First-principles data

At the transition-state theory on rev-vdW-DF2//r2SCAN+rVV10 (no better than guessing on published processes) level, the initial uptake of methylsilane with no inhibitor on bare Si(100), with buckled dimers (p(2×2)) versus amorphous Si3N4 with 4.3 NH2 and 4.3 NH per nm² (precursor partial pressure 10 Pa) (remark: this method missed its lab check on sticking probabilities; first steps on ideal surfaces, not a film's selectivity; one patch of a glass that a learned potential made; the slab has a lower form; this approach missed its lab check on selectivity; uptake on bare Si may be too low) shows a log₁₀ of the uptake rate on bare Si relative to that on Si3N4 (T = 400 °C) of 10.4 and a log₁₀ of the uptake rate on bare Si relative to that on Si3N4 (T = 500 °C) of 8.9.